compound	system	method	remark	O K-edge absorption onset at a cross section of 0.25 Mb [eV]	intensity-weighted mean energy of the O K-edge absorption (528–548 eV) [eV]	position of the 1st of 3 absorption peaks at the O K edge [eV]	energy of the 2nd of 3 maxima in the oxygen K-edge X-ray absorption spectrum [eV]	O K-edge XANES peak position (peak 3 of 3) [eV]
amorphous-phase InGaZnO4	O atom (neighbours Ga at 1.83 Å (which has 4 O), Zn at 2.00 Å (4 O), In at 2.05 Å (4 O)), defect-free melt-quenched model 7, after rearrangement to a lower-energy configuration, 1 eV broadening, energies calibrated against the measured peak of ZnO	r2SCAN with half a core hole	such values missed their lab check; a learned potential made the glass	531.68	538.73	534.1	536.4	545.4